DFT results

Crystal, System, Method, Remark, Result
an N dangling bond (backed by three Ga) with added F near the interface of SiO2 on the polar faces of GaN, "1.1 Å into the GaN from interface 2, the N face, (000-1), of GaN against SiO2", HISS, "one site in one model; the site was built around H, so may be tight; a lower structure may be missing; not checked against measurements", "dissociation energy for release of a free F atom, defect charge q = 0 in both initial and final states 1.88 eV; BE w.r.t. free F atom (positive = bound, midgap E_F in GaN) 1.88 eV"
O vacancy plus F close to the interface between amorphous Al2O3 and β-phase Ga2O3(-201), "depth in a-Al2O3 = 1.4 Å, relative to interface 1", r2SCAN meta-GGA, one site in one model; not checked against measurements, "dissociation energy for release of a free F atom, defect charge q = +1 in both initial and final states 7.78 eV; binding energy (positive if bound) relative to a free F atom (Fermi level at the CBM of β-Ga2O3) 7.45 eV"
"•N≡Ga2Al dangling bond with an added F, near the interface of Si3N4 on polar-face Al0.25Ga0.75N", "at a depth of 1.1 Å in Al0.25Ga0.75N, measured from interface 2 between its N face (000-1) and Si3N4", HISS, "one site in one model; the site was built around H, so may be tight; a lower structure may be missing; not checked against measurements", "dissociation energy for release of a free F atom, defect charge q = 0 in both initial and final states 2.41 eV"
Sn_In-F complex near the a-HfO2/a-In2O3 interface, "depth in a-In2O3 = 3.0 Å, relative to interface 1", HSE06 hybrid DFT, one site in one model; not checked against measurements, "dissociation energy for release of a free F atom, defect charge q = +1 in both initial and final states 2.15 eV; dissociation energy for release of a free F atom, E_F = E_CBM of a-In2O3 3.31 eV"
F-decorated O vacancy near the interface of amorphous La2O3 on amorphous SiO2, "depth in a-La2O3 = 1.8 Å, relative to interface 1", HISS, one site in one model; not checked against measurements, "dissociation energy for release of a free F atom, defect charge q = 0 in both initial and final states 7.32 eV; dissociation energy for release of a free F atom, E_F = E_CBM of a-La2O3 7.78 eV"
an As vacancy with added F near the interface of Al2O3 on cation-terminated In0.5Ga0.5As(001), "7.9 Å into the In0.5Ga0.5As from interface 1, the upper cation-terminated (001) face of In0.5Ga0.5As against Al2O3", r2SCAN meta-GGA, one site in one model; not checked against measurements, "dissociation energy for release of a free F atom, defect charge q = +1 in both initial and final states 4.47 eV; dissociation energy for release of a free F atom, defect charge q = 0 in both initial and final states 5.19 eV; energy cost of removing the bound F as a free atom with the Fermi energy at the valence band edge E_v of In0.5Ga0.5As 4.80 eV; BE w.r.t. free F atom (positive = bound, midgap E_F in In0.5Ga0.5As) 4.80 eV; BE w.r.t. free F atom (positive = bound, E_F at In0.5Ga0.5As CB edge) 4.89 eV"
C substituting for O together with added F near the amorphous SiO2/amorphous InGaZnO4 interface (structural model 2), "depth in a-InGaZnO4 = 6.6 Å, relative to interface 1", HSE06 hybrid DFT, one site in one model; includes a wider rearrangement of the stack; an unsure charge correction; not checked against measurements, "binding energy E_b referenced to an isolated F atom, positive for a bound state, for the Fermi level at the valence band maximum of amorphous InGaZnO4 1.20 eV; E_bind of F (isolated-atom reference, positive = stable against loss of the atom), E_F at mid-gap of amorphous InGaZnO4 2.51 eV"
F-decorated V_O near the interface between the (001) face of monoclinic HfO2 and amorphous SiO2, "depth in a-SiO2 = 2.0 Å, relative to interface 1", r2SCAN meta-GGA, one site in one model; a nearby site is lower; a lower state of another sort isn't counted; the passivant doesn't stay bonded at the defect; not checked against measurements, "dissociation energy for release of a free F atom, defect charge q = 0 in both initial and final states 5.60 eV"